DFT-LDA run on MnMg₄Se₂Te₃ (space group Imm2, no. 44), lattice parameters set to Cd₄MnSe₂Te₃ values finished: magnetic moment = 0.50 μB/atom
DFT-LDA run on Au₂Ni₄MnMgN₂ (space group I4/mmm, no. 139) (remark: not the ground state) finished: magnetic moment = 0.35 μB/atom
r2SCAN meta-GGA run on AlB2-type CrB₂, biaxially strained by +2.25% in the (112̄0) plane finished: magnetic moment = 0.70 μB/atom
DFT (PBEsol) run on IrAgNiCo (space group Pmm2, no. 25), uniaxial [010] strain of -0.5% finished: magnetic moment = 0.64 μB/atom
PBEsol+U run on α-FeBiO₃, uniaxial [0001] strain of -0.5% finished: magnetic moment = 0.00 μB/atom [experiment: FeBiO3 (perovskite): saturation moment per atom = 0.01 μB (in a saturating field, 5 K, weak ferromagnetism of canted antiferromagnet, epitaxial film, SQUID magnetometry)]
r2SCAN meta-GGA run on InScDy₂O (space group P4/mmm, no. 123) finished: magnetic moment = 1.84 μB/atom
r²SCAN-L run on NdCd₂Mg (space group Fm3̄m, no. 225) finished: magnetic moment = 0.91 μB/atom
DFT-LDA run on MnKSe₂ (space group I4̄m2, no. 119) finished: magnetic moment = 1.00 μB/atom